[r2SCAN] Ba3Al2Sn2, (100) film, about 11 Å thick, with Ga for the outermost Al: work function Φ = 3.12 eV
[r2SCAN+SOC] Ti2MoSb(110) surface [P4/mmm, no. 123], 12.0 Å thick film: work function Φ = 4.35 eV
[r2SCAN] Ba4Sr4Ca5(100) surface [I4/m, no. 87], 7.4 Å thick film: work function Φ = 2.32 eV
[HSEsol] Zr2Ni2Sb(100) surface [P4/mbm, no. 127], 10.2 Å thick film: work function Φ = 3.52 eV
[SCAN+rVV10] LaGeI [P-3m1, no. 164], two-dimensional structure, 1 ML (remark: doubtful): work function Φ = 4.20 eV
[HISS] Sc3Rh2In3(10-10) surface [P-62m, no. 189], 19.2 Å thick film: work function Φ = 3.50 eV
[PBEsol] Ti2Pd2AlSb(110) surface [I-42d, no. 122], 8.5 Å thick film: work function Φ = 4.16 eV
[PBEsol] Pd7Au5(100) surface [C2/m, no. 12], 12.8 Å thick film: work function Φ = 5.35 eV
[HSE06] Te(110) surface [Pm-3m, no. 221], 11.1 Å thick film: work function Φ = 4.83 eV; vs observed: Te (phase not stated): work function = 4.95 eV (listed as electronic, not thermal, work function)
[PBEsol] Ni2AgSi [P4/mmm], (110) surface, 5.8 Å film: work function Φ = 4.65 eV
[r2SCAN] Hf3Se [I-4], (110) surface, 15.3 Å film: work function Φ = 3.26 eV
[optB88-vdW] CaYPt2(110) surface [Fm-3m, no. 225], 9.7 Å thick film: work function Φ = 2.73 eV
[mBEEF] AsP [C2/m, no. 12], two-dimensional structure, number of layers: 5: work function Φ = 4.51 eV
[HSE06] BaInGa2Ge(100) surface [C2, no. 5], 7.2 Å thick film: work function Φ = 3.74 eV
[PBEsol] TeSe2, Ga dopant on a Te site in a sheet, sublattice concentration 1/16: work function Φ = 5.53 eV
[r2SCAN] CoAg2Al2(11-20) surface [R3m, no. 160], 7.0 Å thick film: work function Φ = 4.34 eV